First-principles data

Stillinger-Weber (force field) predicts that ordered ZnS0.5Te0.5 (P-4m2) has an average volume per atom of 24 Å3/atom.

PBEsol gives ScAu4 (I4/m) a compression modulus of 157 GPa.